Calculated properties

Q: What does r2SCAN with spin–orbit coupling give for holes in trigonal Cs₂HfF₆ (cesium hexafluorohafnate) (space group P-3m1, trigonal) (remark: The holes are so heavy that they may hop rather than move in bands, which the calculation assumes)?
A: The (S²σ/τ)_max at room temperature is 8.1 ×10¹⁰ W/(m K² s), the (S²σ/τ)_max at T = 600 K is 8.2 ×10¹⁰ W/(m K² s) and the (S²σ/τ)_max at T = 900 K is 8.0 ×10¹⁰ W/(m K² s).

Q: What does r²SCAN give for painite (CaAl₉ZrO₁₅(BO₃)) (300 K)?
A: The 100 × F_cubic/F_harmonic at classical thermal displacements is 11, the percentage share of four-phonon interactions in the scattering of heat-conducting phonons is 4 and the coherence contribution to lattice thermal conductivity in percent is 16.

Q: What does r²SCAN give for cubic Ti₈CN₇ (space group Fm-3m, cubic)?
A: The one-dimensional rms displacement of Ti atoms at 298 K is 0.056 Å, the one-dimensional rms displacement of C atoms at 298 K is 0.056 Å and the one-dimensional rms displacement of N atoms at 298 K is 0.057 Å.

Q: What does r²SCAN give for monoclinic La₂NSeF (space group C2/m, monoclinic) (600 K)?
A: The median free path ℓ of the phonons that carry heat is 9.1 nm, the κ-weighted median phonon speed is 2.1 km/s and the median heat-carrier lifetime is 4.6 ps.

Q: What does r²SCAN give for orthorhombic SrMgSi (space group Pnma, orthorhombic) (remark: without LO-TO splitting)?
A: The highest optical phonon frequency at Γ is 283 cm⁻¹.

Q: What does r2SCAN+U give for monoclinic VSF₃ (space group P2₁/c, monoclinic)?
A: The one-dimensional rms displacement of V atoms at 0 K is 0.044 Å, the one-dimensional rms displacement of S atoms at 0 K is 0.057 Å and the one-dimensional rms displacement of F atoms at 0 K is 0.069 Å.

Task: estimate the r²SCAN result for LiBeAs (space group P4/nmm) (at 300 K).
Answer: frequency ω at which the normalized cumulative κL of 100 nm grains reaches 50% 110 cm⁻¹ and frequency ω at which the normalized cumulative κL of 100 nm grains reaches 90% 178 cm⁻¹

Q: What does r²SCAN give for tetragonal barium peroxide (space group I4/mmm, tetragonal)?
A: The constant-volume temperature coefficient of the bandgap at room temperature is 0.03 meV/K, the band gap ZPR at fixed lattice parameters is -350 meV and the phonon-induced band gap shift at room temperature (fixed lattice, including zero-point motion) is -313 meV.

Task: estimate the r²SCAN result for tetragonal MgPt₅P (space group P4/mmm, tetragonal).
Answer: (1/ρ)(dρ/dT) at room temperature 0.36 % per K, ρ(77 K) 2.7 μΩ-cm, resistivity of a 8 nm nanowire along the most favorable of the three axes at room temperature 31 μΩ-cm, current-weighted average electron MFP ⟨ℓ⟩ at room temperature 13 nm, transport relaxation time τtr (Drude model, 300 K) 17 fs and electronic thermal conductivity LσT at room temperature (Wiedemann–Franz) 49 W m-1 K-1

Q: What does r²SCAN give for tetragonal Na₃PaF₈ (sodium octafluoroprotactinate(V)) (space group I4/mmm, tetragonal)?
A: The mean polar LO phonon energy is 51 meV.

Q: What does r²SCAN give for Ca5(BO3)3F (space group Cm) (remark: without LO-TO splitting)?
A: The highest optical phonon frequency at Γ is 1341 cm⁻¹.

Task: estimate the r2SCAN with spin–orbit coupling result for orthorhombic SrCuScSe₂S (space group Cmcm, orthorhombic) (remark: The undoped crystal's own electrons and holes change the coefficient by 10 μV/K or more up to 10¹⁸ per cm³ at 900 K, and the second set's often at heavier doping and lower temperature too. Those values hang on the gap, and on giving electrons and holes the same relaxation time. r2SCAN usually makes a gap too narrow. HSE06 gives these bands a gap of 1.57 eV).
Answer: intrinsic conductivity normalised by the relaxation time τ at 600 K 0.00038 ×10¹⁸ per Ω m s and intrinsic conductivity normalised by the relaxation time τ at 900 K 0.016 ×10¹⁸ per Ω m s